{"formula": "3R-FeAgO₂", "xc": "r2SCAN+U shifted to the HSE06 gap", "refractive index at 589 nm (E ⊥ c)": 2.71, "refractive index along the c axis at 589 nm": 2.56}
{"formula": "Hf2NiAs2", "sg": "P63/mmc", "xc": "r2SCAN meta-GGA", "average Hf Bader charge [e]": 1.69, "average Ni Bader charge [e]": -0.54, "average As Bader charge [e]": -1.43}
{"formula": "Sr4GeP", "sg": "P4/mmm", "xc": "r2SCAN meta-GGA", "elastic stiffness constant C11 [GPa]": 59.7, "elastic stiffness constant C12 [GPa]": 32.3, "elastic stiffness constant C13 [GPa]": 10.8, "elastic stiffness constant C33 [GPa]": 79.9, "elastic stiffness constant C44 [GPa]": 13.2, "elastic stiffness constant C66 [GPa]": 34.6}
{"formula": "Pb₂Tl₂TeO₆", "sg": "C2/m, #12", "xc": "r2SCAN meta-GGA", "V/N [Å^3/atom]": 19.3}
{"formula": "actinium gallium oxide Ac₃Ga₆O₁₄", "sg": "P321, #150", "xc": "r2SCAN meta-GGA", "plasma energy ħω_p [eV]": 0.65, "Fermi-surface rms average of v_F [×10⁵ m/s]": 0.64, "resistivity–mean free path product (ρλ) [×10⁻¹⁶ Ω m²]": 81.3, "lowest free-carrier plasma energy [eV]": 0.58, "plasma frequency along the direction where it is highest [eV]": 0.77, "figure of merit ρλ along the optimal transport axis [×10⁻¹⁶ Ω m²]": 61.9}
{"formula": "La3WN5", "sg": "I4/mcm", "xc": "r2SCAN with spin–orbit coupling", "r2SCAN band gap with spin-orbit coupling [eV]": 1.04}
{"formula": "Cs₃TeO₃F₃", "sg": "R3, #146", "xc": "r2SCAN meta-GGA", "energy above the convex hull [meV per atom]": 0.0, "cohesive energy of the solid [eV/atom]": 3.69, "crystal density [g/cc]": 4.85, "DFT+SOC formation energy [eV/atom]": -2.136}
{"formula": "intermetallic LaPtGa", "sg": "P6₃/mmc, #194", "xc": "r2SCAN meta-GGA", "imaginary dielectric function ε_2 (interband only) at 3 eV": 8.6, "imaginary dielectric function ε_2 (interband only) at 5 eV": 7.3}
{"formula": "neodymium yttrium chromium nitride NdYCrN₄", "sg": "P2₁/m, #11", "xc": "r2SCAN meta-GGA", "electron m* (∥ b) [m0]": 1.0, "electron effective mass along a direction 5° from [001] [m0]": 1.3, "conduction-band effective mass 5° off the bc-plane normal [m0]": 6.2}
{"formula": "Ba₄SbAsCl₂", "sg": "P2/m, #10", "xc": "r2SCAN+rVV10 shifted to the HSE06 gap", "calculated offset of the absorption onset above the band gap [eV]": 0.14, "photon energy at which the direct absorption coefficient reaches 10 μm⁻¹ [eV]": 2.04, "direct-transition absorption coefficient α(589 nm) [per μm]": 10, "photovoltaic efficiency limit of a 0.5 μm film from direct optical transitions [%]": 29.8}
{"formula": "intermetallic SrPd₄Zn₈", "sg": "I4/mmm, #139", "xc": "r2SCAN meta-GGA", "nearest-neighbour Pd–Zn distance [Å]": 2.59, "NN Zn–Zn separation [Å]": 2.63, "nearest-neighbour Sr–Zn distance [Å]": 3.08}
{"formula": "LiHgInF6", "sg": "P42nm", "xc": "r2SCAN meta-GGA", "formation energy from the elements [eV/atom]": -2.47}
{"formula": "intermetallic Sc₆MgNi₅", "sg": "Cmmm, #65", "xc": "r2SCAN meta-GGA", "formation energy from the elements [eV/atom]": -0.35}
{"formula": "sodium actinium sulfide NaAc₅S₈", "sg": "I4̄, #82", "xc": "r2SCAN+rVV10", "E(VB) − E(VB−1) [eV]": 0.00}
{"formula": "intermetallic Sr₃ZnGa₃", "sg": "C2/m, #12", "xc": "r2SCAN meta-GGA", "zinc 3d occupation number per atom": 10, "barycentre of the filled part of the Zn 3d band referenced to the Fermi energy [eV]": -7.21, "gallium 4s occupation number per atom": 1.5, "barycentre of the filled part of the Ga 4s band referenced to the Fermi energy [eV]": -5.92, "gallium 4p occupation number per atom": 3.0, "barycentre of the filled part of the Ga 4p band referenced to the Fermi energy [eV]": -1.54}
{"formula": "ordered Mg₀.₅Zn₀.₅Se", "sg": "I4̄2d, #122", "xc": "r2SCAN+rVV10", "average electron effective mass [m0]": 0.18}